* 3C-SiC, Co_{C}, charge +2, 1 unpaired electron, Co relaxed off the site, like an interstitial beside a vacancy: r2SCAN + T-matrix (remark: not checked against measurements; the defect's scattering is probably a little low; a charged defect's resonance can depend on the cell's size; leaves out scattering by the defect's spin or reorientation; rough, as a distortion around the defect is nearly unstable) lowest resonance frequency of phonon scattering from scattering phase shifts, sharp and broad resonances alike 2.4 THz